Computed values

hydroxylated (-111) face of monoclinic-phase HfO2 with singly coordinated OH at 2.3 nm⁻² and bridging OH at 2.3 nm⁻², band of the C-H stretch of CH3 bonded to Al and Hf (the higher in wavenumber of 2 such; one mode per cell) at the reacting site after the step O-H* + AlMe3 → O-AlMe2* + CH4, 1.3 nm² cell by rev-vdW-DF2 (remark: the product may have lower forms) => mean length of the bonds involved in the stretch 1.108 Å
HfZrO4 (Pc), Sr on Hf's site, net spin 2 μB at charge +2 and 1 μB at charge +1 by DFT-HSE06 (remark: the same atoms are lower as another defect; the carrier changes its orbital on the way; the host also self-traps holes; from an extrapolated curve; such barriers missed their lab check, and real ones can be far lower) => classical hole trapping barrier from configuration-coordinate potential energy curves, defect charge +1 before capture 0.09 eV, Marcus barrier height for hole trapping at the defect with charge +1 0.11 eV
θ-Al2O3 (C2/m), Hf on Al's site next to a vacancy of O, charge 0, spin 1/2, on the Al site with 6 O at a mean 1.93 Å and the O site with 3 Al at a mean 1.79 Å, about Cs symmetry, nucleus: Al with 4 O at 1.74 to 1.80 Å, 5.07 Å from the atom with the most spin, mean of 2 alike by DFT-HSE06 (remark: the isotropic part lacks core polarization) => ²⁷Al isotropic hyperfine coupling constant 13.7 MHz, axial part b of the aluminum-27 hyperfine interaction (A∥ = A_iso + 2b) 1.01 MHz
Ti on Hf's site in a stack of monoclinic HfO2(001) between Ti3AlC(001) electrodes, 8.4 Å from the electrode's outer plane at interface 2, in the monoclinic HfO2, at a site bonded to 7 O, 7.5×10¹³ per cm² by DFT-r2SCAN (remark: one site in one model; not checked against measurements) => formation energy (EF = electrode Fermi level, μ_Ti and μ_Hf from hcp Ti and hcp Hf) 1.12 eV